bare α-MoO3(010), ligand transfer O* + POCl3 → O-POCl2* + Cl*, which hands Cl to a top Mo atom (originally bonded to 6 O), 1.29 nm² cell by r2SCAN+rVV10 (remark: the slab may be too thin) → Cl-Mo distance at the transition state (a bond that the reaction forms) 2.63 Å, P-O distance at the transition state (a bond that the reaction forms) 1.80 Å, P-Cl distance at the transition state (a bond that the reaction breaks) 2.34 Å, lower bound on the transition state's imaginary frequency 140 cm-1